{"compound": "Cs3RbPb4Br12", "space_group": "Pm", "method": "MACE-MPA-0 (machine-learned potential)", "shear modulus (Hill average) [GPa]": 5.36, "Young's modulus (Hill average) [GPa]": 13.91, "highest zone-centre vibration of the computed cell [cm⁻¹]": 157.2, "energy of mixing from CsPbBr3 and RbPbBr3 in the Pnma structure [meV/atom]": 0.276, "Poisson's ratio (Hill average)": 0.298, "longitudinal speed of sound in a polycrystal [km/s]": 1.992}
{"compound": "MgRh2O6", "space_group": "P-31m", "method": "MACE-MPA-0 (machine-learned potential)", "shear modulus (Hill average) [GPa]": 57.93, "Young's modulus (Hill average) [GPa]": 148.5, "elastic constant C11 [GPa]": 240.4, "elastic constant C12 [GPa]": 86.58, "elastic constant C13 [GPa]": 75.82, "elastic constant C33 [GPa]": 123.5}